Simulation summary

TiRuFeGe in F-43m, +3% uniaxial strain along [001] by revTPSS => energy relative to the unstrained cell 8.520 meV/atom, uniaxial stress, positive in tension 9.213 GPa
tetragonal AcAgOSe in P4/nmm, tetragonal, +0.5% biaxial strain parallel to (110) by r²SCAN => energy relative to the unstrained cell 0.384 meV/atom, mean in-plane stress, positive in tension 0.575 GPa